crystal	symmetry	case	method	remark	result	experiment
In₂Te₃	Imm2	-	r2SCAN+rVV10	-	energy above hull (E_hull) 9 meV atom⁻¹; E_coh 2.97 eV per atom; calculated density 5.65 g cm⁻³; formation energy E_f calculated with spin–orbit coupling (SOC) -0.407 eV per atom	In2Te3 (F-43m): cohesive energy 2.72 eV per atom (heats of formation), formation enthalpy -47.4 kcal/mol (298 K, combustion calorimetry); In2Te3 (fcc, F-43m): density 5.78 g/cm³
YNi3AuB	P6/mmm	-	DFT (r2SCAN)	without LO-TO splitting	highest-frequency Γ mode without LO–TO splitting 638 1/cm	-
MoN₂	P6̄m2	absolute temperature 600 K	DFT (r2SCAN)	-	median MFP of heat-carrying phonons 91 nm; κ-weighted median phonon speed 5.4 km s⁻¹; median τ of heat-carrying phonons 16 ps	-
YCo₂B₂	I4/mmm	-	DFT (r2SCAN)	-	max. phonon frequency 639 1/cm; arithmetic mean of the phonon frequencies 351 1/cm; Debye temp. (from avg. phonon frequency) 673 K; largest frequency gap in the phonon band structure 90 1/cm; energy of zero-point lattice vibrations 65.3 meV atom⁻¹; gravimetric heat capacity at constant volume (298 K) 0.422 J/(g K)	-
Sr2ZnSb2	Cmc21	-	r2SCAN and r2SCAN+rVV10	signs depend on the cell's orientation	electro-optical coefficient r33 2.82 pm/V; electro-optical coefficient r42 -1.13 pm/V; electro-optical coefficient r13 0.57 pm/V; electro-optical coefficient r51 0.48 pm/V; electro-optical coefficient r23 -0.20 pm/V	-
Li₂AlO(BO₃)	P2₁/c	-	DFT (r2SCAN)	-	energy above hull (E_hull) 13 meV atom⁻¹; E_coh 5.79 eV per atom; calculated density 2.37 g cm⁻³	-
SrPtIrO6	P312	-	DFT (r2SCAN)	-	average on-site force constant of Sr 91 N/m; average on-site force constant of Pt 654 N/m; average on-site force constant of Ir 714 N/m; average on-site force constant of O 227 N/m	-
SrAl₂TeO₆	C2/c	absolute temperature 600 K	DFT (r2SCAN)	-	phononic part of the thermal conductivity for heat flow along the crystallographic a axis 2.8 W m-1 K-1; lattice thermal conductivity along the b axis 2.5 W m-1 K-1; c-axis lattice thermal conductivity 3.3 W m-1 K-1	-